Calculated properties

Crystal & Symmetry & Theory & Volume [Å³ per atom] \\
\hline
CsGaCdCl6 & P312 & LDA & 28.8 \\